Calculated properties

one H₂O impurity, intact or dissociated to a hydroxyl pair, in a-In-Ga-O (In:Ga = 1:5), at a site beside a void where it rests at charge 0 as two hydroxyls, with O bonded to Ga at 1.94 Å, In at 2.18 Å, In at 2.62 Å, and O bonded to Ga at 2.06 Å, In at 2.15 Å by DD-PBE0 (remark: a learned potential made the glass; not checked against measurements, and a related check on crystals missed; one site in one model; includes a lasting rearrangement of the glass) -> energy as two hydroxyls less that as the whole molecule -0.33 eV
single H2O inserted into amorphous In-Ga-Zn oxide (1:1:4 cation ratio) as an intact molecule or an OH pair, average over sites adjacent to voids by HSE06 (relaxed in HSE06) (remark: a learned potential made the glass; not checked against measurements, and a related check on crystals missed) -> energy as two hydroxyls less that as the whole molecule -0.58 eV
one H₂O impurity, intact or dissociated to a hydroxyl pair, in a-Ga-Zn-O (Ga:Zn = 1:1), at a site beside a void where it rests at charge 0 as two hydroxyls, with O bonded to Ga at 1.92 Å, Zn at 2.12 Å, and O bonded to Zn at 2.07 Å, Zn at 2.13 Å, Zn at 2.20 Å by HISS (remark: a learned potential made the glass; not checked against measurements, and a related check on crystals missed; one site in one model; includes a lasting rearrangement of the glass) -> energy as two hydroxyls less that as the whole molecule -0.99 eV